Computed values

Q: What does DD-r2SCAN give for Ge replacing N (Ge_N) in GaN (μ_tot(q = 0) = 1 μB, μ_tot(q = -1) = 0 μB) (remark: such values missed their lab check)?
A: The lattice relaxation energy in charge state 0, starting from the relaxed structure of charge state -1 is 0.53 eV, the Huang–Rhys factor on the q = 0 potential energy surface, starting from the q = -1 structure is 12, the effective phonon energy at charge 0, 0/-1 configuration coordinate is 37 meV, the lattice relaxation energy in charge state -1, starting from the relaxed structure of charge state 0 is 0.57 eV, the Huang–Rhys factor on the q = -1 potential energy surface, starting from the q = 0 structure is 12 and the effective phonon energy at charge -1, 0/-1 configuration coordinate is 39 meV.

Q: What does transition-state theory with Eckart tunneling on PBE0-D3(BJ)//ωB97X-D3(BJ) give for the gas-phase reaction Ru(cyclo[CHCHCHCHN])(EtCp) + Si(NH2)4 → Ru(NHSi(NH2)3)(EtCp) + cyclo[CHCHCHCHNH] (second reactant: a molecular model of an amino group; surface modeled: silicon nitride) (remark: not checked against measurements; another of the model's groups binds in the highest saddle, which may lie too low)?
A: The log10 rate constant (cm3 molecule-1 s-1, 100 °C, high-P limit) is -27.7, the log10 rate constant (cm3 molecule-1 s-1, 200 °C, high-P limit) is -25.2, the log10 rate constant (cm3 molecule-1 s-1, 300 °C, high-P limit) is -23.5 and the log10 rate constant (cm3 molecule-1 s-1, 400 °C, high-P limit) is -22.3.

Q: What does RPBE//rev-vdW-DF2 give for Zn* on Co(0001) (remark: the same calculation in rev-vdW-DF2 missed its lab check on binding energies)?
A: The Gibbs adsorption energy within the harmonic approximation at 200 °C and 10 Pa is -0.01 eV, the Gibbs adsorption energy within the harmonic approximation at 300 °C and 10 Pa is 0.19 eV and the Gibbs adsorption energy within the harmonic approximation at 400 °C and 10 Pa is 0.38 eV.

Q: What does RPBE on rescaled r2SCAN geometries give for a free-standing 3 nm thick (110) film of Ir [Fm-3m] (22 atomic layers, 300 K, current along [1-10]) (remark: not checked against measurements)?
A: The ballistic conductance per unit width at E − EF = -0.2 eV is 56.9 G₀/nm, the ballistic conductance per unit width at E − EF = -0.1 eV is 57.7 G₀/nm, the ballistic conductance per unit width at E − EF = +0.1 eV is 61.1 G₀/nm and the ballistic conductance per unit width at E − EF = +0.2 eV is 62.4 G₀/nm.

Task: estimate the scalar-relativistic CCSD(T) result for the Li–Kr pair (neutral atoms, isolated) (lowest-energy electronic solution found, vs. two non-interacting atoms) (remark: not checked against measurements).
Answer: interaction potential at an internuclear distance of 0.8 Å 69.62 eV, interaction potential at an internuclear distance of 0.9 Å 48.52 eV, interaction potential at an internuclear distance of 1 Å 34.28 eV, interaction potential at an internuclear distance of 1.1 Å 24.16 eV, interaction potential at an internuclear distance of 1.2 Å 16.88 eV and interaction potential at an internuclear distance of 1.3 Å 11.70 eV

Q: What does r²SCAN give for a Zn atom (bonded to 5 O; 3.94 Å from the defect) at an O vacancy holding one H (charge -1; as H on metal; the missing O was bonded to 3 In and 1 Ga; nearest metals In at 2.1 Å, In at 2.3 Å, Ga at 2.4 Å, In at 2.6 Å and Ga at 3.7 Å) in amorphous InGaZnO4 (remark: not checked against measurements; a learned potential made the glass; metals trap two of the electrons, and in HSE06 such forms are almost never as stable as charge +1; without the cell's charged background, about 0.2 eV higher per unit of positive charge; with the core hole its sign may differ)?
A: The Zn 1s binding energy shift without final-state effects, relative to the Zn average in the defect-free film is -0.21 eV and the initial-state Zn 1s core-level shift (CLS) from the same atom's binding energy in the pristine structure is -0.38 eV.

Task: estimate the r²SCAN result for a Zn atom (bonded to 3 O and 2 H; to 4 O without the defect; 1.70 Å from the defect) at an O vacancy holding two H (charge 0; as two H on metals; the missing O was bonded to 1 In and 3 Zn; nearest metals Zn at 1.9 Å, Zn at 2.1 Å, Zn at 2.2 Å, In at 2.3 Å and Zn at 3.0 Å) in non-crystalline In-Zn oxide of metal composition In:Zn = 1:3 (remark: not checked against measurements; a learned potential made the glass; with the core hole its sign may differ).
Answer: Zn 1s binding energy shift without final-state effects, relative to the Zn average in the defect-free film 0.56 eV and initial-state Zn 1s core-level shift (CLS) from the same atom's binding energy in the pristine structure 0.47 eV

Q: What does PBE0-D3(BJ) on r2SCAN+rVV10 geometries give for the reaction Si-O + H2O → Si-OH + H-O of one molecule with one Si-O bond in Si30B8O72 model of borosilicate glass with four B for every 15 Si (at one 1.63 Å bond picked for a low transition state and for a low product, with the attacked Si bonded to 4 O, and the leaving O to 1 B and 1 Si at an angle of 137° to the bond) (remark: the same calculation in r2SCAN+rVV10 missed its lab check on reaction energies; the glass is a bond-switching model)?
A: The ΔrE relative to the infinitely separated molecule and glass, negative if exoergic is -0.75 eV.

Task: estimate the DD-PBE0 on HSE06 geometries result for Cr replacing Hf (Cr_Hf) in m-HfO2 (charge +1, spin 1/2, about C1 symmetry, nucleus: Hf with 7 O at 2.05 to 2.28 Å, 3.32 Å from the atom with the most spin) (remark: hardly checked against measurements for such a metal; the isotropic part lacks core polarization).
Answer: isotropic component of the ¹⁷⁷Hf hyperfine tensor 13.2 MHz and ¹⁷⁷Hf anisotropic hyperfine parameter b (A∥ = a + 2b) 0.88 MHz

Q: What does PBE0-D3(BJ) give for the gas-phase reaction Co(acac)2 + H2 → CoH(acac) + Hacac (acac: acetylacetonato) (remark: not checked against measurements; the saddle lies below the separated products; oxidative addition wasn't searched)?
A: The one-step enthalpic barrier at 298 K, measured from the isolated reactants is 114.5 kJ mol⁻¹ and the Eyring activation entropy of one step at 298 K and 1 bar, with separated reactants as reference is -92 J/(mol K).

Task: estimate the HSE06 result for a stack of monoclinic HfO2(010) between TiN(001) electrodes (remark: one small model of the interface).
Answer: ΔN_Bader/A of the electrode (positive for electrons gained) -1.04 per nm²

Q: What does HSE06-D3//r2SCAN+rVV10 give for SiMe4 adsorbed on Si(100)-(2×1), with one Cl on each dimer atom (associative (non-dissociative) adsorption at 0.85 nm⁻²) (remark: not checked against measurements)?
A: The binding energy to the surface (negative if bound) is -0.33 eV.

Task: estimate the r²SCAN result for CaCu5-type YCu5 [P6/mmm] (r²SCAN geometry).
Answer: ρλ along the a axis at constant λ 13.4 ×10⁻¹⁶ Ω m², ρλ along the c axis at constant λ 6.10 ×10⁻¹⁶ Ω m² and ρ·λ (constant-MFP model, with ρ taken as 3/Tr σ) 9.59 ×10⁻¹⁶ Ω m²

Task: estimate the HSE06 on r2SCAN geometries result for an O atom (bonded to 2 In and 2 Zn; 3.69 Å from the defect) at an O vacancy (charge +2; the missing O was bonded to 2 In and 1 Zn; nearest metals Zn at 2.0 Å, In at 2.4 Å, In at 2.5 Å, In at 3.4 Å and In at 3.5 Å) in amorphous phase of In-Ga-Zn-O with 5:1:3 cation stoichiometry (remark: such values missed their lab check; a learned potential made the glass).
Answer: ¹⁷O NMR quadrupolar coupling parameter C_Q -4.09 MHz

Task: estimate the ωB97M-V/SMD//B3LYP-D4 result for the aqueous cleavage of the Ge-S bond of Ge(OH)3-SGeH3 (a cluster model of sulfur-passivated germanium) by acid hydrolysis with H3O⁺ (1 M etchant, 3 more waters treated explicitly, associative channel) (remark: this method missed its lab check; probably too high, as the hydronium must stay beside the bond).
Answer: electronic energy of the entrance-channel complex relative to the separated-reactant asymptote -43.0 kJ mol⁻¹, relative electronic energy of TS1 (Ge–O formation and 2 H transfers, separated reactants taken as zero) 37.9 kJ mol⁻¹, ΔEel(separated reactants → intermediate adduct) 20.6 kJ mol⁻¹, E_elec(TS2, Ge–S breaking and H transfer) − E_elec(separated reactants) 31.5 kJ mol⁻¹ and electronic energy of the product complex relative to the isolated reactants -9.4 kJ mol⁻¹

Task: estimate the HSE06 result for Ti replacing Ga (Ti_Ga) in GaAs (energetically preferred configuration in each charge state).
Answer: formation energy relative to the unstrained crystal at -1.5% hydrostatic volume strain, defect charge 0 42 meV, formation energy relative to the unstrained crystal at +1.5% hydrostatic volume strain, defect charge 0 -40 meV, formation energy shift for q = 0 under -2% in-plane biaxial strain on (001), energetically preferred orientation 9 meV, formation energy shift for q = 0 under +2% in-plane biaxial strain on (001), energetically preferred orientation -99 meV, ΔE_form (-1% strain, uniaxial stress ∥ [110], q = 0, most stable orientation) 3 meV and ΔE_form (+1% strain, uniaxial stress ∥ [110], q = 0, most stable orientation) -22 meV

Task: estimate the r²SCAN result for an O vacancy near the interface of amorphous Al2O3 on amorphous In3GaZn2O8 (6.7 Å into the amorphous In3GaZn2O8 from interface 2, total charge +2, reaction: H in the O vacancy + H on a nearby anion → the vacancy + H2) (remark: one path at one site in one model; the end differs between HSE06 and r2SCAN; not checked against measurements).
Answer: barrier height for the reverse reaction 0.68 eV and energy of the final state relative to the initial state 0.20 eV

Q: What does ωB97M-V/SMD//B3LYP-D4 give for the first transition state in the aqueous cleavage of the Si-Sn bond of Si(OH)3-SnH3 (a cluster model of SiGeSn) by F⁻ (3 further explicit waters, etchant at 1 mol/L, associative path; at this point: Si-F forms)?
A: The Si-Sn Wiberg bond order (bond to the leaving group) is 0.87, the IAO partial charge of the central Si is 1.50 e, the leaving Sn atom charge (IAO) is 0.40 e and the Si-F Wiberg bond order (forming bond) is 0.22.

Task: estimate the r2SCAN (VASP) result for substitutional Ni on the Sc sublattice at an anti-phase boundary on (111) in Al3Sc [Pm-3m] (fault vector 1/2[1-10]) (remark: not checked against measurements; the reference site may not be converged; a lower structure may be missing).
Answer: segregation energy at the site closest to the fault plane (negative = bound) -0.562 eV and change in the fault energy per 1% of sites (of the Sc sites, estimated for a dilute random solution) -6.3 mJ/m²

Task: estimate the rev-vdW-DF2 result for a bilayer of α-In2Se3-type Ga2Se3 (fourfold side down) on α-In2Se3-type Ga2Se3 (fourfold side up) in AcBbA AbBcA stacking (sites labeled bottom to top, uppercase for anions and lowercase for cations) (remark: not checked against measurements; sensitive to the choice of valence shells).
Answer: energy difference from the AcBbA BcCaB-stacked bilayer 72.73 meV per unit cell and interlayer distance between facing atomic planes 3.895 Å

Task: estimate the optB88-vdW//rev-vdW-DF2 result for the reaction PhEt* → cyclo[C(CHCH3)CHCHCHCHCH]* + H* on Mo(321) (PhEt: ethylbenzene) (remark: the same calculation in rev-vdW-DF2 missed its lab check).
Answer: energy barrier for the surface reaction from the adsorbed initial state 0.19 eV and ETS relative to the gas-phase reactant -2.23 eV

Q: What does rev-vdW-DF2 give for adsorbed AlHCl on Al-terminated RuAl(100) (remark: this method missed its lab check)?
A: The formation energy using bulk aluminum and the gas-phase HCl molecule as references is -1.88 eV.

Q: What does HSE06-D3(BJ)//r2SCAN+rVV10 give for bis(ethylcyclopentadienyl)ruthenium adsorbed on a full inhibitor layer of (dimethylamino)trimethylsilane (bound by SiMe3(NMe2) + H* → SiC3H9* + C2H7N; 2.7 per nm²), less one molecule per cell, on amorphous Al2O3 with 7.2 OH per nm² (1.11 nm² cell) (remark: not checked against measurements; one patch of a glass that a learned potential made; the slab has a lower form)?
A: The molecular adsorption energy, E(surface + molecule) − E(surface) − E(molecule) is -1.05 eV.

Q: What does r2SCAN ΔSCF on HSE06 geometries give for an Al atom (bonded to 5 O at 1.74 to 1.97 Å; 2.8 Å into the amorphous Al2O3 from the interface) in a stack of Ga-terminated GaSb(001) capped with Al2O3 (remark: atoms' shifts narrowly missed their lab check; one small model of the interface; the frozen core made Al's shifts 12% off in test molecules)?
A: The Al 2p CLS vs. mean BE inside a-Al2O3 is -0.48 eV.